Calculated properties

## a-In–Ga–Zn–O with cation ratio In:Ga:Zn = 2:1:3, Zn atom (bonded to 4 O; 3.38 Å from the defect) at interstitial H (charge -1; as a hydroxyl; nearest metals Ga at 2.3 Å, Zn at 2.6 Å, Ga at 2.6 Å, In at 2.8 Å and In at 2.8 Å)
HSE06 on r2SCAN geometries results
remark: such values missed their lab check; a learned potential made the glass; metals trap two of the electrons, and in HSE06 such forms are almost never as stable as charge +1; includes a lasting rearrangement of the glass
zinc-67 quadrupolar coupling C_Q: 20.4 MHz

## amorphous gallium zinc oxide with an atomic Ga:Zn ratio of 1:2, Zn atom (bonded to 4 O; 3.60 Å from the defect) at interstitial H (charge +1; as a hydroxyl; nearest metals Ga at 2.2 Å, Ga at 2.4 Å, Zn at 2.5 Å, Zn at 2.7 Å and Zn at 2.9 Å)
LAK on r2SCAN geometries results
remark: such values missed their lab check; a learned potential made the glass
zinc-67 quadrupolar coupling C_Q: 27.4 MHz

## amorphous indium zinc oxide with an atomic In:Zn ratio of 1:5, Zn atom (bonded to 4 O; 3.86 Å from the defect) at an O vacancy with one H 4.0 Å away (charge -1; as H on metal; the missing O was bonded to 4 Zn; the metals nearest to the vacant site are In at 1.9 Å, Zn at 2.0 Å, Zn at 2.0 Å, Zn at 2.0 Å and In at 3.2 Å)
LAK on r2SCAN geometries results
remark: such values missed their lab check; a learned potential made the glass; it may ionize in a larger cell; metals trap two of the electrons, and in HSE06 such forms are almost never as stable as charge +1
zinc-67 quadrupolar coupling C_Q: -8.2 MHz